Simulation summary

According to r2SCAN+rVV10, the reaction Si-O + H2O → Si-OH + H-O of one molecule with one Si-O bond in densified SiO2 glass (at the bond with the lowest transition state found) (remark: barely checked against measurements; the glass is a bond-switching model; probably about 0.2 eV too low, to judge by coupled cluster on molecules) has an activation barrier (from the molecule's lowest state beside the bond) of 0.51 eV.
At the rev-vdW-DF2//r2SCAN+rVV10 level, the reaction Br* + H* → HBr(g) (recombinative desorption) at two bonded surface atoms (Si-Br and Si-H) on otherwise H-saturated Si(110) (1.25 nm² cell) (remark: r2SCAN+rVV10 missed its lab check on barriers; the saddle may be that of another motion) shows an activation barrier of 2.62 eV, a reverse barrier (from the adsorbed products) of 0.07 eV and an overall barrier (largest rise from any state to a later one, desorption included) of 2.90 eV.
At the HSE06-D3(BJ)//r2SCAN+rVV10 level, the reaction Br* + H* → HBr(g) (recombinative desorption) at the two atoms of one dimer (Ge-Br and Ge-H) on otherwise clean Si(001)-2×1 (2.36 nm² cell) (remark: r2SCAN+rVV10 missed its lab check on barriers; no saddle was found) shows an activation barrier of 2.17 eV.
According to HSE06-D3(BJ)//r2SCAN+rVV10, the reaction H* + H* → H2(g) (recombinative desorption) at two neighbouring atoms of a step's edge (Si-H and Si-H) on bilayer-stepped 4H-SiC(000-1):H surface (2.62 nm² cell) (remark: r2SCAN+rVV10 missed its lab check on barriers; a spin crossing wasn't calculated) has an activation barrier of 3.29 eV, a reverse barrier (from the adsorbed products) of 0.04 eV and an overall barrier (largest rise from any state to a later one, desorption included) of 3.32 eV.
According to rev-vdW-DF2//r2SCAN+rVV10, the reaction OH* + AcOH → OAc* + H2O (AcOH = acetic acid) on amorphous TiO2 with 4.1×10¹⁴ OH/cm² (1.46 nm² cell) (remark: r2SCAN+rVV10 missed its lab check on barriers; one patch of a glass that a learned potential made) has an activation barrier (from the adsorbed state) of 0.23 eV and a transition-state energy (relative to the separated reactants) of -0.95 eV.
At the HSE06-D3(BJ)//r2SCAN+rVV10 level, the reaction O-H* + BCl3 → O-BCl2* + HCl on amorphous HfO2 with 6.7×10¹⁴ OH/cm² (1.19 nm² cell) (remark: r2SCAN+rVV10 missed its lab check on barriers; includes a surface proton's move; one patch of a glass that a learned potential made; the products lie above the transition state; the saddle covers only an earlier part of the step) shows an activation barrier (from the adsorbed state) of 0.37 eV.
According to r2SCAN+rVV10, the reaction Mo(PhEt)2 → Mo(PhEt)* + PhEt* (Mo(PhEt)2 = bis(ethylbenzene)molybdenum) at a full inhibitor layer of acetylacetone (enol) (bound by Hacac → C5H7O2* + ½ H2; 3.4 per nm²), less one molecule per cell, on bare TiN(100) (1.78 nm² cell) (remark: not checked against measurements; from a constrained structure, not a true saddle; its electronic state is in doubt) has an activation barrier (from the adsorbed state) of 5.43 eV.
According to r2SCAN+rVV10, the reaction MoO2Cl2 → MoOCl2* + O* (dissociative adsorption) on uncovered Ru(0001) surface (1.01 nm² cell) (remark: this method missed its lab check on barriers; a higher saddle may lie on the way; the saddle covers only a later part of the step; the saddle may be that of another motion) has an activation barrier (from the adsorbed state) of 0.62 eV and a transition-state energy (relative to the separated reactants) of -3.07 eV.
At the RPBE//r2SCAN+rVV10 level, the reaction MoO2Cl2 → MoOCl2* + O* (dissociative adsorption) on uncovered Co(0001) surface (0.84 nm² cell) (remark: r2SCAN+rVV10 missed its lab check on barriers; other bonds change too) shows an activation barrier (from an intermediate) of 0.87 eV, a transition-state energy (relative to the separated reactants) of 0.29 eV and a reverse barrier (from an intermediate) of 0.47 eV.
At the optB88-vdW//r2SCAN+rVV10 level, the reaction Ru(chd)(CO)3 → Ru(chd)(CO)2* + CO* (Ru(chd)(CO)3 = tricarbonyl(1,3-cyclohexadiene)ruthenium) on clean (111) surface of copper (0.88 nm² cell) (remark: r2SCAN+rVV10 missed its lab check on barriers; a lower, reacted state exists) shows an activation barrier (from the adsorbed state) of 0.19 eV.
According to rev-vdW-DF2//r2SCAN+rVV10, the reaction O-H* + SiMe3(OEt) → O-SiMe3* + EtOH (first ligand exchange) on hydroxylated alpha-Al2O3 (0001) surface with 15.3 bridging OH groups per square nanometre (1.37 nm² cell) (remark: r2SCAN+rVV10 missed its lab check on barriers) has an activation barrier (from the adsorbed state) of 1.54 eV, a transition-state energy (relative to the separated reactants) of 0.80 eV, a reverse barrier (from an intermediate) of 0.15 eV and an overall barrier (largest rise from any state to a later one, desorption included) of 2.24 eV.
At the rev-vdW-DF2//r2SCAN+rVV10 level, the reaction AcOH* → AcOH at a full inhibitor layer of acetic acid (bound by AcOH + OH* → C2H3O2* + H2O; 3.9 per nm²) on amorphous Ta2O5 with 4.7×10¹⁴ OH/cm² (1.27 nm² cell) (remark: r2SCAN+rVV10 missed its lab check on layers' densities and losses; an unconfirmed saddle; one patch of a glass that a learned potential made; the saddle may be that of another motion; the slab has a lower form) shows an activation barrier of 0.89 eV.